Calculated properties

r2SCAN run on Ba2YCu3O8 (P4/mmm), (001) plane strained biaxially by -1% finished: cell volume per atom = 12.2 Å^3/atom
PBEsol run on Ru2CoNi (R-3m), (11-20) plane strained biaxially by -2.4% finished: cell volume per atom = 11.6 Å^3/atom